First-principles data

At the r²SCAN level, La2CdO (Cmcm) shows a density of 7.08 g/cm³, an energy above competing phases of 83 meV/atom and a cohesive energy of 4.59 eV/atom. According to r²SCAN, Sr5Ge2N6 (C2/c) has a density of 4.87 g/cm³, an energy above competing phases of -21 meV/atom and a cohesive energy of 4.29 eV/atom. At the r²SCAN level, Rb2LaNb2O7 (Cmcm) shows a density of 5.54 g/cm³, an energy above competing phases of -25 meV/atom, a cohesive energy of 6.10 eV/atom and a states at Fermi level of 0.10 per eV per atom. According to r²SCAN, Li2Ga7 (R3m) has a density of 4.91 g/cm³, an energy above competing phases of -27 meV/atom and a cohesive energy of 2.79 eV/atom. At the r²SCAN+rVV10 level, Ba2IrZn (R3m) shows a density of 6.13 g/cm³, an energy above competing phases of -3 meV/atom, a cohesive energy of 3.71 eV/atom and a states at Fermi level of 1.00 per eV per atom. At the r²SCAN level, Ba2CdAs2 (Cmc2_1) shows a density of 5.42 g/cm³, an energy above competing phases of -70 meV/atom and a cohesive energy of 3.34 eV/atom. At the r²SCAN level, Tl4Bi (R-3m) shows a density of 11.11 g/cm³, an energy above competing phases of 54 meV/atom, a cohesive energy of 2.09 eV/atom and a states at Fermi level of 0.49 per eV per atom. At the r²SCAN level, NaLiS (P4/nmm) shows a density of 1.97 g/cm³, an energy above competing phases of -10 meV/atom and a cohesive energy of 3.27 eV/atom. At the r²SCAN+U level, güggenite (Cu2MgO3) shows a density of 5.57 g/cm³ and an energy above competing phases of 19 meV/atom. Experiment gives CdAs2 (I4122) a density of 5.8 g/cm³ (tetragonal). At the r²SCAN level, cadmium diarsenide (I4_122) shows a density of 5.71 g/cm³, an energy above competing phases of -31 meV/atom and a cohesive energy of 2.42 eV/atom. At the r²SCAN+rVV10 level, BaAuSn (Imm2) shows a density of 8.74 g/cm³, an energy above competing phases of -39 meV/atom, a cohesive energy of 3.98 eV/atom and a states at Fermi level of 0.27 per eV per atom. At the r²SCAN level, CeMg4Rh2 (P4_2/mnm) shows a density of 5.07 g/cm³, an energy above competing phases of -3 meV/atom, a cohesive energy of 3.58 eV/atom and a states at Fermi level of 0.66 per eV per atom. According to r²SCAN, NaPrPb (Pnma) has a density of 6.66 g/cm³, an energy above competing phases of 71 meV/atom and a states at Fermi level of 0.11 per eV per atom. According to r²SCAN, Nb3Mo2Ru (Cmmm) has a density of 9.66 g/cm³, an energy above competing phases of 3 meV/atom, a cohesive energy of 6.36 eV/atom and a states at Fermi level of 0.57 per eV per atom. According to r²SCAN, K2Ba2O3 (C2/m) has a density of 3.91 g/cm³, an energy above competing phases of 32 meV/atom and a cohesive energy of 4.09 eV/atom. According to r²SCAN+rVV10, InSe3 (P1) has a density of 5.04 g/cm³, an energy above competing phases of 62 meV/atom and a cohesive energy of 3.03 eV/atom. At the r²SCAN+rVV10 level, Sc5Sb2 (Cmcm) shows a density of 4.79 g/cm³, an energy above competing phases of 22 meV/atom, a cohesive energy of 4.57 eV/atom and a states at Fermi level of 0.89 per eV per atom. Experimentally, InF3 (R-3c) has a density of 4.39 g/cm³ (hexagonal, 298 K) and a cohesive energy of 4.31 eV per atom (heats of formation). At the r²SCAN level, InF3 (R-3c) shows a density of 4.83 g/cm³, an energy above competing phases of -919 meV/atom and a cohesive energy of 4.06 eV/atom. According to r²SCAN, PaSc3Ru3 (R-3) has a density of 8.78 g/cm³, an energy above competing phases of 175 meV/atom, a cohesive energy of 5.77 eV/atom and a states at Fermi level of 0.76 per eV per atom. According to r²SCAN, K2PtO2 (Immm) has a density of 5.91 g/cm³, an energy above competing phases of 10 meV/atom and a cohesive energy of 3.81 eV/atom. At the r²SCAN level, LuZnGaO4 (P2/m) shows a density of 7.44 g/cm³, an energy above competing phases of 34 meV/atom and a cohesive energy of 5.44 eV/atom. At the r²SCAN+rVV10 level, Sc5Sb4S (R-3m) shows a density of 5.25 g/cm³, an energy above competing phases of 42 meV/atom, a cohesive energy of 4.83 eV/atom and a states at Fermi level of 0.25 per eV per atom. According to r²SCAN, SrSn3Se4 (Pm) has a density of 5.49 g/cm³, an energy above competing phases of 32 meV/atom and a cohesive energy of 3.61 eV/atom. According to r²SCAN, Zr4BN2 (Cmcm) has a density of 6.72 g/cm³, an energy above competing phases of 56 meV/atom, a cohesive energy of 6.85 eV/atom and a states at Fermi level of 0.31 per eV per atom.